Simulation summary

## C$_3$Ca$_2$Li$_2$O$_9$ [C2, monoclinic]
r2SCAN results
volume: 11.2 Å³/atom

## AlCl₆Cs₂Li [Fm3̄m]
PBEsol results
volume: 24.8 Å³/atom

## CsSbTe$_2$ [R$\bar{3}$m, rhombohedral]
PBE results
volume: 40.5 Å³/atom

## AgTe$_2$Y [P3m1, trigonal]
r2SCAN results
volume: 31.9 Å³/atom

## Br$_6$Cs$_2$Pd [P$\bar{3}$m1, trigonal]
rev-vdW-DF2 results
volume: 33.2 Å³/atom

## TaTe$_6$W$_2$ [Cm, monoclinic]
vdW-DF-cx results
volume: 25.0 Å³/atom

## CI$_3$OSb [P4mm, tetragonal]
r2SCAN+D4 results
volume: 37.6 Å³/atom

## Cl$_2$O$_6$V$_2$Zr [P$\bar{3}$m1, trigonal]
r2SCAN results
volume: 18.1 Å³/atom

## B$_2$BaIr$_2$ [I4/mmm, tetragonal]
PBE results
volume: 17.9 Å³/atom

## BrPS [Pbcm, orthorhombic]
rev-vdW-DF2 results
volume: 30.4 Å³/atom

## inverse perovskite AlCSc$_3$
r2SCAN+rVV10 results
volume: 18.1 Å³/atom

## HfOsSi [P$\bar{6}$2m, hexagonal]
rev-vdW-DF2 results
volume: 15.7 Å³/atom